Simulation summary

[r²SCAN+rVV10 shifted to the HSE06 gap] antimony triselenide (Sb2Se3) (space group #43): calculated absorption onset relative to the band gap = 0.01 eV, direct optical absorption onset E_onset at 10 μm⁻¹ = 1.00 eV, 589 nm absorption coefficient due to k-conserving transitions = 46 per μm, ideal PCE at 0.5 μm absorber thickness (direct transitions only) = 16.3 %